Ag2As (space group P4/nmm, no. 129); GGA-PBEsol; c-axis resistivity–mean free path product: 13.97 10⁻¹⁶ Ω m²
MgTiZr2C (space group P4/mmm), on the lattice of MgScZr2C; r2SCAN meta-GGA; c-axis resistivity–mean free path product: 14.63 10⁻¹⁶ Ω m²
LaHfNi2Ge2 (space group P-3m1, no. 164), on the lattice of LaTiNi2Ge2; GGA-PBEsol; c-axis resistivity–mean free path product: 14.21 10⁻¹⁶ Ω m²
Lu3Sb2S (space group P-3m1, no. 164), on the lattice of Sc3Sb2S; GGA-PBEsol; c-axis resistivity–mean free path product: 39.43 10⁻¹⁶ Ω m²
BaIr2Sb2 (space group I4/mmm, no. 139); r2SCAN meta-GGA; c-axis resistivity–mean free path product: 15.09 10⁻¹⁶ Ω m²
TiTa3C2 (space group P3m1, no. 156); GGA-PBEsol; c-axis resistivity–mean free path product: 13.13 10⁻¹⁶ Ω m²
Hf2TiN2 (space group R-3m), on the lattice of Hf2ZrN2; r2SCAN meta-GGA; c-axis resistivity–mean free path product: 19.39 10⁻¹⁶ Ω m²
BaPd2P2 (space group I4/mmm, no. 139); r2SCAN meta-GGA; c-axis resistivity–mean free path product: 35.20 10⁻¹⁶ Ω m²
Au2Ag2Al (space group I4/mmm, no. 139), on the lattice of Pd2Ag2Al; r2SCAN meta-GGA; c-axis resistivity–mean free path product: 11.92 10⁻¹⁶ Ω m²
Hf3CN2 (space group P-62m, no. 189), on the lattice of Nb3CN2; GGA-PBEsol; c-axis resistivity–mean free path product: 5.998 10⁻¹⁶ Ω m²
HfTa2Ru3 (space group P4/mmm, no. 123); r2SCAN meta-GGA; c-axis resistivity–mean free path product: 17.18 10⁻¹⁶ Ω m²
ZrTaSi (space group P4/nmm, no. 129); r2SCAN meta-GGA; c-axis resistivity–mean free path product: 31.02 10⁻¹⁶ Ω m²